DFT results

| formula | case | theory | remark | result |
|---|---|---|---|---|
| amorphous SiO2 with 4.1 OH/nm² | reaction O-H* + Hf(MeCp)2Me(OMe) → O-Hf(MeCp)2(OMe)* + CH4 (Hf(MeCp)2Me(OMe) = methoxo(methyl)bis(methylcyclopentadienyl)hafnium), A = 1.45 nm², P = 10 Pa | transition-state theory on optB88-vdW//r2SCAN+rVV10 | r2SCAN+rVV10 missed its lab check on sticking probabilities; a lower path may exist; one patch of a glass that a learned potential made; the reference surface relaxed to a lower form; the slab has a lower form; with estimated vibrations | lg(r_net / s⁻¹) per site, competing pathways excluded, T = 150 °C 3.7; lg(r_net / s⁻¹) per site, competing pathways excluded, T = 250 °C 4.1; lg(r_net / s⁻¹) per site, competing pathways excluded, T = 350 °C 4.0; lg(r_net / s⁻¹) per site, competing pathways excluded, T = 450 °C 3.5 |
| Ru(0001) with a (2×2) overlayer of 0.25 ML O in hcp hollow sites | reaction aniline → NHPh* + H* (by N-H scission, on the surface's metal atoms), A = 1.01 nm², P = 10 Pa | transition-state theory on r2SCAN+rVV10 | this method missed its lab check on sticking probabilities; assumes that the H is carried off; with estimated vibrations | lg(r_net / s⁻¹) per site, competing pathways excluded, T = 150 °C -3.4; lg(r_net / s⁻¹) per site, competing pathways excluded, T = 250 °C -0.3; lg(r_net / s⁻¹) per site, competing pathways excluded, T = 350 °C 1.3; lg(r_net / s⁻¹) per site, competing pathways excluded, T = 450 °C 1.2 |
| a-Si3N4 with an areal density of 4.3 per nm² for NH2 and 4.3 per nm² for NH | reaction [C11H19O2]* + MoCl5 → Cl* + [C11H19O2]MoCl4 at a full inhibitor layer of 2,2,6,6-tetramethyl-3,5-heptanedione (enol) (bound by Hthd + NH2* → C11H19O2* + NH3; 1.7 per nm²), A = 1.16 nm², P = 10 Pa | transition-state theory on r2SCAN+rVV10 | not checked against measurements; a structure isn't fully relaxed; from a constrained structure, not a true saddle; its edge-sharing tetrahedra may be unusually reactive; its electronic state is in doubt; one patch of a glass that a learned potential made; the final products' energy is unknown; the slab has a lower form; with estimated vibrations | lg(r_net / s⁻¹) per site, competing pathways excluded, T = 250 °C -45.4; lg(r_net / s⁻¹) per site, competing pathways excluded, T = 400 °C -35.8; lg(r_net / s⁻¹) per site, competing pathways excluded, T = 550 °C -29.6 |